{"formula": "LiNbS₃(112̄0)", "sg": "R3̄", "case": "slab thickness = 12.3 Å", "xc": "LDA", "EA [eV]": 5.38}
{"formula": "Cd4ZnS2Se3", "sg": "Imm2", "case": "(100) surface, 8.3 Å film", "xc": "PBEsol", "EA [eV]": 4.26}
{"formula": "GaIn3As4", "sg": "R3m", "case": "(11-20) surface, 6.5 Å film", "xc": "HSE06+D3(BJ)-ATM", "EA [eV]": 4.28}
{"formula": "MgTa2O6", "sg": "P42/mnm", "case": "(001) surface, 18.4 Å film", "xc": "PBEsol", "EA [eV]": 4.81}
{"formula": "chalcostibite CuSbS2", "sg": "Pnma", "case": "(010) surface, 9.6 Å film", "experimental value": "CuSbS2 (Pnma): electron affinity 3.43 eV (XPS)", "xc": "PBE+D3", "EA [eV]": 4.32}
{"formula": "Mg₅S₃Te₂(100)", "sg": "I4̄m2", "case": "slab thickness = 6.4 Å", "xc": "PBEsol", "EA [eV]": 3.13}
{"formula": "CdMgSe₂(112̄0)", "sg": "R3m", "case": "slab thickness = 10.8 Å", "xc": "PBE", "EA [eV]": 4.11}
{"formula": "Bi₃SbTe₆", "sg": "Pm", "case": "ultrathin sheet, N = 2 layers", "xc": "HSE06", "EA [eV]": 4.34}
{"formula": "OSSn(001)", "sg": "P2₁3", "case": "slab thickness = 11.5 Å", "xc": "PBEsol", "EA [eV]": 5.25}
{"formula": "ferroelectric orthorhombic HfO₂(010)", "case": "slab thickness = 10.0 Å", "experimental value": "HfO2 (phase not stated): electron affinity 2.7 eV", "xc": "HSE06@PBE", "EA [eV]": 2.89}
{"formula": "GaN", "case": "(110) slab, approx. thickness 10 Å, Sc instead of the outermost Ga", "xc": "PBEsol", "EA [eV]": 2.03}
{"formula": "As₂Ga₃P(010)", "sg": "Imm2", "case": "slab thickness = 11.8 Å", "xc": "PBEsol", "EA [eV]": 4.13}